Calculated properties

We ran DFT-PBEsol on CaPbTi2O6 (space group P4/mmm) (on the lattice of CaPbHf2O6) (remark: doubtful) and found that its electron band mass is 0.69 m_0.
When SnPbZrTiO6 (space group Imm2) (+2.4% biaxial strain in the (001) plane, other dimensions held) is calculated with DFT (r2SCAN) (remark: doubtful), the electron band mass is 1.12 m_0.
When BaCdF4 (space group P4/mmm) is calculated with DFT-PBE, the electron band mass is 0.51 m_0.
When an isolated sheet of Sn$_{3}$S$_{4}$Se$_{2}$ (under an in-plane biaxial strain of +1%) is calculated with GLLB-SC (remark: doubtful), the electron band mass is 0.37 m_0.
We ran DFT (LDA) on Cs$_{3}$TaO$_{8}$ (cesium tantalum oxide) (space group I$\bar{4}$2m) ((110) plane strained biaxially by +3%) and found that its electron band mass is 1.10 m_0.
We ran DFT (r2SCAN) on Na$_{4}$Zn$_{4}$AsP$_{3}$ (space group P$\bar{4}$3m) and found that its electron band mass is 0.07 m_0.
When HfZrGe$_{2}$O$_{8}$ (space group I$\bar{4}$m2) is calculated with DFT (LDA), the electron band mass is 0.51 m_0.
When BaCl2 (space group Pnma) is calculated with rSCAN, the electron band mass is 0.67 m_0.